Computed values

Task: estimate the r²SCAN+rVV10 result for wurtzite Al0.67Sc0.33N with Ga on 8.33% of the cation sites ((0001) film at +2% biaxial strain, one quasi-random Al28Sc16Ga4N48 cell).
Answer: mean Born effective charge of Al (perpendicular to c) 2.65 e, mean Born effective charge of Al (along c) 2.81 e, mean Born effective charge of Sc (perpendicular to c) 2.99 e, mean Born effective charge of Sc (along c) 3.34 e, mean Born effective charge of Ga (perpendicular to c) 2.67 e and mean Born effective charge of Ga (along c) 2.91 e